Calculated properties

The (11-20) surface of MgYRh4Sb2 (R-3m) (4.4 Å film) was studied in DFT-PBEsol, where its E_vac − E_F equals 3.55 eV.